Compound & Symmetry & Theory & Atomic volume [A^3/atom] \\
\hline
cubic Co1 P1 Se1 & P2$_1$3, #198 & DFT-PBEsol & 14.0 \\